DFT results

[evGW0@PBEsol] Cd3HgBe2Te6 [P3m1]: calculated smallest valence-to-conduction band gap at the same k-point = 1.226 eV
[r2SCAN+rVV10] In3Ga2P4As [Imm2], (001)-plane biaxial strain: -1%: energy difference ΔE with respect to the unstrained lattice = 1.623 meV atom⁻¹, average in-plane normal stress (+ tensile, − compressive) = -1.110 GPa
[BLYP] Ti4PtZn [Cmmm]: DOS within ~0.2 eV of E_F = 0.930 states/eV per atom
[DFT-r2SCAN] MgYNi2Ga2 [P-3m1]: ρλ along the c-axis = 15.77 10⁻¹⁶ Ω m²